DFT results

CaLaY4 (C2/m) by r2SCAN => log moment slope with log volume 0.75, hydrostatic bulk modulus 32.7 GPa